Computed values

Crystal  Space group  Theory  Result
Sr2NiGe3  No. 25  r²SCAN  R(450 nm) 44 %; R(550 nm) 41 %; R(633 nm) 46 %; R(650 nm) 45 %
Ag2BiAsTe4  No. 10  r2SCAN+rVV10  ρλ along the worst axis 64.4 ×10⁻¹⁶ Ω m²